Calculated properties

Compound & Case & Theory & Result \\
\hline
gaseous AlH3(py)⁺ & doublet, cation of: trihydrido(pyridine)aluminium & ωB97X-D3(BJ) & maximum integrated Hirshfeld spin density on one terminal H atom directly bound to the central Al 0.33; Hirshfeld spin population on the pyridine ligand 0.02 \\
gaseous AlH2(OSiH3)⁺ & doublet, cation of: dihydrido(siloxo)aluminium & ωB97X-D3(BJ) & maximum integrated Hirshfeld spin density on one terminal H atom directly bound to the central Al 0.40; Hirshfeld spin population on the siloxo ligand 0.41 \\